Compound & Symmetry & Method & Remark & Δρ$_0$ per at.% excess Hf, Si-vacancy-compensated, dilute limit [μΩ·cm] \\
\hline
HfSi & Pnma & RPBE + defect scattering theory & not checked against measurements; only the initial slope, as a whole at.% may add far less; spin-orbit coupling would change it & 186 \\